With DFT (r2SCAN), we obtain for the Ga$_{2}$Zn$_{3}$O$_{6}$ (11$\bar{2}$0) surface in R3m, no. 160 an ionisation energy of 6.11 eV.